DFT results

C9H11NO5S [P2_1] was studied in r2SCAN + SOC, where its SOC-induced valence-band spin splitting equals 0.00 meV and its spin splitting ΔCB equals 0.00 meV.
Within r2SCAN + SOC, C12H34Cl2N4O2P2Pt [P-1] is found to have a SOC-induced valence-band spin splitting of 0.00 meV, a spin-splitting parameter α of the valence band of 0.00 eV Å, a spin splitting ΔCB of 0.00 meV and a spin-splitting coefficient αCB of 0.00 eV Å.